DFT results

| crystal | system | functional | remark | result |
|---|---|---|---|---|
| H interstitial near the HfSiO4–Si(001) interface | 0.2 Å into the amorphous HfSiO4 from interface 2, the lower (001) face of Si against HfSiO4, bonded to 1 O at charge +1, bonded to 1 Si at charge -1, Fermi level at the VBM of Si, against H2 molecules | r2SCAN meta-GGA | one site in one model; its depth differs with its charge; not checked against measurements | ΔE_f, charge state +1 0.33 eV |
| Ir(cyclo[CH2CHCHCHCHCH]) adsorbed on Ir(100) | - | optB88-vdW//rev-vdW-DF2 | the same calculation in rev-vdW-DF2 missed its lab check | formation energy with Ir(s), CH4(g) and H2(g) as reference states 4.73 eV |
| interstitial O atom close to the interface of amorphous SiO2 with single-layer MoS2 | 7.8 Å into the amorphous SiO2 from interface 2, bonded to 1 O + 1 Si at charge 0, bonded to 2 Si at charge -2, Fermi level at the VBM of monolayer MoS2, against O2 molecules | HISS | one site in one model; not checked against measurements | ΔE_f, charge state 0 1.52 eV; ΔE_f, charge state -1 3.04 eV; ΔE_f, charge state -2 3.84 eV |
| Al/Ru-terminated RuAl(110) with adsorbed CH2CC | - | RPBE//rev-vdW-DF2 | the same calculation in rev-vdW-DF2 missed its lab check | formation energy w.r.t. CH4(g) + H2(g) 4.43 eV |
| cyclo-CH2CH2CHCHCH2CHCHCH adsorbed on Rh(100) | - | optB88-vdW//rev-vdW-DF2 | the same calculation in rev-vdW-DF2 missed its lab check; some starts fell apart, so it may be short-lived | formation energy w.r.t. CH4(g) + H2(g) 5.84 eV |
| SiH2N(C(CH3)(NCH3))(CH3) adsorbed on Ni/Si-terminated NiSi(010) (axes b < a < c) | - | r2SCAN+rVV10//rev-vdW-DF2 | the same calculation in rev-vdW-DF2 missed its lab check | E_f (vs. CH4(g), NH3(g), SiH4(g), H2(g)) 1.89 eV |
| near-interface O_i at the GaN(0001)/HfO2 interface | 5.4 Å into the GaN from interface 2, the N face, (000-1), of GaN against HfO2, bonded to 4 Ga at charge +2, bonded to 2 Ga + 1 N at charge 0, Fermi level at the VBM of GaN, against O2 molecules | HISS | one site in one model; not checked against measurements | ΔE_f, charge state 0 1.63 eV |
| SiH2Cl adsorbed on Si-terminated NbSi2(10-12) precovered with 3.9 N(CH3)2 per nm² | 1.53 nm² cell | r2SCAN+rVV10//rev-vdW-DF2 | the same calculation in rev-vdW-DF2 missed its lab check on clean surfaces | reaction energy to form it from the gases SiH4, HCl and H2 -1.59 eV; ΔΔE_ads vs. clean surface (positive = weaker binding) 0.26 eV |